DFT (r2SCAN) predicts that the Σ51 (551)[1-10] symmetric tilt grain boundary in fcc Cu (normal tension at 0 K, lateral dimensions held fixed, 48-site periodic bicrystal, 2.5 Å narrowest, boundaries 12 Å apart, 450 eV basis cutoff, strain taken against the clean bicrystal's length) has an interatomic distance of the Cu-Cu pair the load elongates most, at 0% strain of 2.49 Å and a max. cavity radius r_max (to nearest nucleus, ε = 0%) of 2.0 Å.